Calculated properties

La-doped, O-deficient tetragonal HfO₂ (P42/nmc) with La on 6.25% of cation sites and compensating vacancies on 1.56% of O sites, on a (001) polar-phase template at 0% epitaxial strain, in its own energetically favored orientation, one Hf₃₀La₂O₆₃ quasirandom configuration by r²SCAN+rVV10 (remark: the tetragonal cell is distorted, and is tetragonal only on average) → effective coordination number of La 7.5, mean bond length of La 2.435 Å, effective coordination number of Hf 6.6, mean bond length of Hf 2.135 Å, effective coordination number of O 3.3, mean bond length of O 2.144 Å